First-principles data

| compound | case | functional | remark | ionic polarization from formal charges [μC/cm²] |
|---|---|---|---|---|
| perovskite SrTiO3 | (111) film at +1% biaxial strain, space group Cc, pseudocubic axes a ≤ b ≤ c | DFT (LDA) | not checked against measurements; functionals disagree on how polar it is; the cell is polar, so this may be a frozen ferroelectric's response; omits the quantum motion that keeps real SrTiO3 non-polar | 7.4 |
| (Al + F)-doped rutile TiO$_2$ (8-f.u. cell, 1 Ti replaced with Al, 1 O replaced with F) | lowest-energy site configuration examined, film of (110) orientation biaxially strained to +2%, P1 space group, axes as in ideal rutile with b ≥ a | r²SCAN+rVV10 | not checked against measurements; the cell is polar, so this may be a frozen ferroelectric's response; undoped rutile TiO2 comes out much too soft; includes local shifts around the defects | 2.2 |
| a (100) superlattice of rutile TiO2 and HfO2 | 3 and 1 cation planes in turn, stress-free, space group P2, the ideal rutile cell's axes | r²SCAN+rVV10 | not checked against measurements; the cell is polar, so this may be a frozen ferroelectric's response; undoped rutile TiO2 comes out much too soft | 16.6 |
| perovskite-phase BaTiO$_3$ with 1 aluminum and 1 tantalum co-substituted for titanium in every 8 formula units | most favorable arrangement found, cell and ions relaxed, space group Cm (No. 8), referred to pseudo-cubic axes a ≤ b ≤ c | DFT-PBEsol | not checked against measurements; the cell is polar, so this may be a frozen ferroelectric's response; includes local shifts around the defects | 13.7 |